Calculated properties

Formula & Symmetry & Case & Method & Surface energy of the lowest termination of (012) [J/m²] & Work function of the lowest termination of (012) [eV] \\
\hline
strontium zirconium nitride SrZr$_{2}$N$_{3}$ & P$\bar{3}$m1 & face: (0 1 2) & r²SCAN & 1.09 & 1.63 \\